Simulation summary

a-InGaZnO₄ (cooled at 270 K/ps) with interstitial O, at a site where it rests at charge 0 as a peroxide ion, with O bonded to In at 2.17 Å, In at 2.23 Å, In at 2.24 Å, and O bonded to Ga at 1.90 Å, In at 2.25 Å by HSE06 (remark: a learned potential made the glass; not checked against measurements, and a related check on crystals missed; a single hole may be bound too weakly; one site in one model; a lower form of another sort isn't counted) => effective correlation energy U -0.84 eV